Compound; System; Functional; Remark; Result
rutile TiO2 with 1 Ti replaced by Hf in a supercell of 16 formula units; stress-free, space group Fmmm, the ideal rutile cell's axes a ≤ b, single domain at 0 K and fixed strain; LDA; "the same calculation in r2SCAN+rVV10 missed its lab check; functionals disagree over twofold along one direction; functionals disagree on whether it's polar; undoped rutile TiO2 comes out much too soft"; "avg. static dielectric constant κ 352; static relative permittivity along the a axis 266; static κ along the b axis 266; ε_c(0) 520"
Ba-doped tetragonal (P42/nmc) Hf0.5Zr0.5O2 with Ba on 3.12% of cation sites and compensating vacancies on 1.56% of O sites; on a (001) polar-phase template at 0% epitaxial strain, in its own energetically favored orientation, one Zr16Hf15BaO63 quasirandom configuration; r2SCAN+rVV10; "this method missed its lab check; the tetragonal cell is distorted, and is tetragonal only on average"; "tr(ε^S)/3 (static, relative) 34.0; clamped out-of-plane static dielectric constant with the c axis lying in the film plane 34.3; minimum principal static dielectric constant (clamped, constant strain) 32.0; intermediate principal value of the clamped static dielectric tensor 33.6; highest principal component of the static clamped-strain permittivity 36.4"
tetragonal (P42/nmc) ZrO2 with Ge on 3.12% of the cation sites and uncompensated vacancies on 3.12% of the O sites; stress-free, one quasi-random Zr31GeO62 cell; r2SCAN; the same calculation in r2SCAN+rVV10 missed its lab check; "tr(ε^S)/3 (static, relative) 49.1; minimum principal static dielectric constant (clamped, constant strain) 20.0; intermediate principal value of the clamped static dielectric tensor 61.3; highest principal component of the static clamped-strain permittivity 65.9"
polar orthorhombic HfO2 (space group Pca2_1) with 6.25% of the cations replaced by La and 6.25% by Nb; zero stress, one Hf28La2Nb2O64 special quasirandom structure (SQS); LDA; -; "tr(ε^S)/3 (static, relative) 23.3; static dielectric constant for E ∥ a (long axis), clamped cell 20.8; static dielectric constant along b at fixed strain 26.0; static dielectric tensor component ε_33 at fixed strain, with 3 along the polar axis c 23.3"
polar Pca2₁ phase of HfO2 doped with N on 9.38% of anion sites and compensated by vacancies on 4.69% of O sites; no applied stress or strain, modeled with a Hf32O55N6 cell; HSE06; the polar phase is strongly distorted; "tr(ε^S)/3 (static, relative) 23.3; static dielectric constant for E ∥ a (long axis), clamped cell 20.1; static dielectric constant along b at fixed strain 22.3; static dielectric tensor component ε_33 at fixed strain, with 3 along the polar axis c 27.4"
monoclinic HfO2, space group P21/c, with Gd on 6.25% and Nb on 6.25% of cation sites; zero stress, one Hf28Gd2Nb2O64 special quasirandom structure (SQS); r2SCAN; -; "tr(ε^S)/3 (static, relative) 18.9; minimum principal static dielectric constant (clamped, constant strain) 15.3; intermediate principal value of the clamped static dielectric tensor 19.8; highest principal component of the static clamped-strain permittivity 21.6"
tetragonal polymorph of Hf0.5Zr0.5O2 (P42/nmc) with 9.38% of its cation sites taken by Y and 9.38% by P; zero stress, one Hf13Zr13Y3P3O64 special quasirandom structure (SQS); r2SCAN+rVV10; "this method missed its lab check; the tetragonal cell is distorted, and is tetragonal only on average"; "tr(ε^S)/3 (static, relative) 31.7; minimum principal static dielectric constant (clamped, constant strain) 23.0; intermediate principal value of the clamped static dielectric tensor 29.9; highest principal component of the static clamped-strain permittivity 42.4"
Gd-doped monoclinic ZrO2 (P21/c) with Gd on 6.25% of cation sites and charge-compensating vacancies on 1.56% of O sites; on a (001) polar-phase template at +1% epitaxial strain, in its own energetically favored orientation, one Zr30Gd2O63 quasirandom configuration; PBEsol; not checked against measurements; "tr(ε^S)/3 (static, relative) 20.9; static permittivity normal to the film at fixed strain, with its long axis along the film's normal and its twofold axis in the film's plane 17.6; average ion-clamped dielectric constant ε_∞ 5.23; minimum principal static dielectric constant (clamped, constant strain) 17.3; intermediate principal value of the clamped static dielectric tensor 22.3; highest principal component of the static clamped-strain permittivity 23.2"
anatase polymorph of TiO2 with 2 Ga and 1 Mo incorporated substitutionally at Ti sites for every 16 formula units; most stable ordering identified (P-4m2), optimized at zero stress, undistorted anatase axes labeled so that a ≤ b, single-domain state at 0 K and fixed strain; r2SCAN+rVV10 with PBEsol's Born charges and ε∞; this method missed its lab check; "avg. static dielectric constant κ 39.7; static relative permittivity along the a axis 47.4; static κ along the b axis 47.4; ε_c(0) 24.4"
MgO/BeO superlattice (rock salt, (110) orientation); 5 and 1 cation planes in turn, stress-free, space group Pm, pseudocubic axes a ≤ b, single domain at 0 K and fixed strain; LDA; "not checked against measurements; r2SCAN+rVV10 misses the rise in permittivity seen in real (Be,Mg)O films"; "avg. static dielectric constant κ 9.28; static dielectric constant perpendicular to the layers 8.66; static relative permittivity along the a axis 9.04; static κ along the b axis 9.04; ε_c(0) 9.76"
rutile-structured TiO2 with 1 erbium substituted for titanium and 1 interstitially incorporated hydrogen per 8 formula units; lowest in energy of the configurations sampled, zero-stress P1 structure, undistorted rutile axes a ≤ b, monodomain at 0 K with strain held fixed; r2SCAN+rVV10 with PBEsol's Born charges and ε∞; "this method missed its lab check; the cell is polar, so this may be a frozen ferroelectric's response; undoped rutile TiO2 comes out much too soft"; "avg. static dielectric constant κ 69.9; static relative permittivity along the a axis 65.5; static κ along the b axis 69.1; ε_c(0) 75.0"
anatase TiO2 supercell of 16 formula units containing 3 substitutional Ga (Ti site) and 1 interstitial Ga; stress-free P1 cell, most stable atomic arrangement found, axes from the ideal anatase lattice (a ≤ b), evaluated for a single domain at 0 K with strain clamped; PBEsol; "the same calculation in r2SCAN+rVV10 missed its lab check; the cell is polar, so this may be a frozen ferroelectric's response"; "avg. static dielectric constant κ 46.6; static relative permittivity along the a axis 52.3; static κ along the b axis 60.1; ε_c(0) 27.3"
tetragonal Hf0.5Zr0.5O2 (P42/nmc) whose cation sites are 12.5% Gd and 6.25% Ge and whose O sites are 3.12% vacant for charge compensation; zero stress, one Hf13Zr13Gd4Ge2O62 special quasirandom structure (SQS); LDA; the same calculation in r2SCAN+rVV10 missed its lab check; "tr(ε^S)/3 (static, relative) 32.1; minimum principal static dielectric constant (clamped, constant strain) 28.6; intermediate principal value of the clamped static dielectric tensor 31.9; highest principal component of the static clamped-strain permittivity 35.8"
Pca2_1 ZrO2:(Gd,Ti) with 6.25% Gd and 3.12% Ti on the cation sublattice and 1.56% charge-compensating V_O on the O sublattice; zero stress, one Zr29Gd2TiO63 special quasirandom structure (SQS); r2SCAN; -; "tr(ε^S)/3 (static, relative) 29.4; static dielectric constant for E ∥ a (long axis), clamped cell 22.5; static dielectric constant along b at fixed strain 29.2; static dielectric tensor component ε_33 at fixed strain, with 3 along the polar axis c 36.4"
In-doped tetragonal (P42/nmc) ZrO2 with In on 6.25% of cation sites and compensating vacancies on 1.56% of O sites; on a (001) polar-phase template at 0% epitaxial strain, in its own energetically favored orientation, one Zr30In2O63 quasirandom configuration; PBEsol; the same calculation in r2SCAN+rVV10 missed its lab check; "tr(ε^S)/3 (static, relative) 55.9; clamped out-of-plane static dielectric constant with the c axis lying in the film plane 76.1; minimum principal static dielectric constant (clamped, constant strain) 20.1; intermediate principal value of the clamped static dielectric tensor 67.7; highest principal component of the static clamped-strain permittivity 80.0"
Ba-alloyed SrTiO3 perovskite with 1 Ba on the Sr sublattice per 4 formula units; (001) film at +3% biaxial strain, space group Pm, pseudocubic axes a ≤ b, single domain at 0 K and fixed strain; PBEsol; "the same calculation in r2SCAN+rVV10 missed its lab check; for one orientation of the dopants; the cell is polar, so this may be a frozen ferroelectric's response; omits the quantum motion that keeps real SrTiO3 non-polar"; "avg. static dielectric constant κ 51.2; static ε_r perpendicular to the film surface 68.1; static relative permittivity along the a axis 41.4; static κ along the b axis 44.3; ε_c(0) 68.1"